Compound  Symmetry  Case  Functional  Surface energy [J/m2]
MnIr4  I4/m  (101) surface  DFT-PBEsol  3.19
In₂GeSe  P-4m2, no. 115  (112)-oriented surface  DFT-r2SCAN  0.47
Ca₂Al₃Si  P6/mmm, no. 191  (10-12)-oriented surface  DFT-r2SCAN  1.04
PbNdO  P4/nmm, no. 129  (102)-oriented surface  r²SCAN+rVV10  0.93